Calculated properties

According to DFT (r2SCAN), a (0 0 1)-oriented surface of tetragonal Ca₄Sn₂N (I4₁/amd, tetragonal) (7.2 Å film) has a mean NN distance of 2.630 Å, a separation of the film's two opposite outermost atomic planes of 4.704 Å and a min. internuclear distance of 2.352 Å.
According to DFT (PBEsol), a (0 1 0)-oriented surface of monoclinic RaS₂ (C2/c, monoclinic) (4.8 Å film) has a mean NN distance of 2.436 Å, a separation of the film's two opposite outermost atomic planes of 2.803 Å and a min. internuclear distance of 2.099 Å.
At the DFT (r2SCAN) level, a (1 0 0)-oriented surface of tetragonal BaInP (P4/nmm, tetragonal) (11.3 Å film) shows a mean NN distance of 2.706 Å, a separation of the film's two opposite outermost atomic planes of 9.011 Å and a min. internuclear distance of 2.412 Å.
At the DFT (PBEsol) level, a (1 0 0)-oriented surface of orthorhombic Tb₂Co₂Al (Immm, orthorhombic) (8.1 Å film) shows a mean NN distance of 2.469 Å, a separation of the film's two opposite outermost atomic planes of 6.243 Å and a min. internuclear distance of 2.287 Å.
According to DFT (PBEsol), a (110) slab of CaLaS₂ (about 12 Å thick ({100} on the underlying cubic axes), with Sr for the outermost Ca) has a mean NN distance of 2.817 Å, a thickness between the outermost atoms of 8.872 Å and a substituent–host NN distance in the slab of 2.864 Å.
At the DFT (r2SCAN) level, a (112̄0)-oriented surface of rhombohedral Sc₂AsSe (R3̄m, rhombohedral) (5.7 Å film) shows a mean NN distance of 2.662 Å, a separation of the film's two opposite outermost atomic planes of 4.114 Å and a min. internuclear distance of 2.584 Å.
According to DFT (r2SCAN), a (0 1 0)-oriented surface of monoclinic NbVC (C2/m, monoclinic) (9.0 Å film) has a mean NN distance of 2.052 Å, a separation of the film's two opposite outermost atomic planes of 7.618 Å and a min. internuclear distance of 2.000 Å.
According to DFT (PBEsol), a (1 0 0)-oriented surface of tetragonal TbIr₂Ge₂ (P4/nmm, tetragonal) (6.3 Å film) has a mean NN distance of 2.536 Å, a separation of the film's two opposite outermost atomic planes of 4.508 Å and a min. internuclear distance of 2.396 Å.
At the DFT (r2SCAN) level, a (0 0 1)-oriented surface of monoclinic Ta₄Mo₃ (C2/m, monoclinic) (14.1 Å film) shows a mean NN distance of 2.696 Å, a separation of the film's two opposite outermost atomic planes of 12.88 Å and a min. internuclear distance of 2.602 Å.
According to DFT (PBEsol), a (112̄0)-oriented surface of trigonal NdAl₂Ge₂ (P3̄m1, trigonal) (4.2 Å film) has a mean NN distance of 2.627 Å, a separation of the film's two opposite outermost atomic planes of 2.529 Å and a min. internuclear distance of 2.534 Å.
At the DFT (r2SCAN) level, a (0 1 0)-oriented surface of orthorhombic CoNi₅ (Cmmm, orthorhombic) (10.4 Å film) shows a mean NN distance of 2.416 Å, a separation of the film's two opposite outermost atomic planes of 8.566 Å and a min. internuclear distance of 2.391 Å.
According to DFT (r2SCAN), a (0001)-oriented surface of rhombohedral Nb₃C₂ (R3̄c, rhombohedral) (12.5 Å film) has a mean NN distance of 2.126 Å, a separation of the film's two opposite outermost atomic planes of 11.66 Å and a min. internuclear distance of 2.029 Å.
At the DFT (r2SCAN) level, a (1 0 0)-oriented surface of tetragonal V₄Al₃ (I4/mmm, tetragonal) (4.7 Å film) shows a mean NN distance of 2.495 Å, a separation of the film's two opposite outermost atomic planes of 3.160 Å and a min. internuclear distance of 2.357 Å.
At the hybrid DFT (HSE06) level, a (1 0 1)-oriented surface of scheelite-type lutetium vanadate (13.5 Å film) shows a mean NN distance of 1.787 Å, a separation of the film's two opposite outermost atomic planes of 12.78 Å and a min. internuclear distance of 1.653 Å.
According to DFT (PBEsol), the (001) surface of Mg5Ga2 (C2/c) (6.8 Å film) has a mean NN distance of 2.774 Å, a separation of the film's two opposite outermost atomic planes of 5.196 Å and a min. internuclear distance of 2.733 Å.
At the hybrid DFT (HSE06) level, a (112̄0)-oriented surface of rhombohedral NaLi₄NBr₂ (R3̄m, rhombohedral) (7.6 Å film) shows a mean NN distance of 2.213 Å, a separation of the film's two opposite outermost atomic planes of 6.356 Å and a min. internuclear distance of 1.848 Å.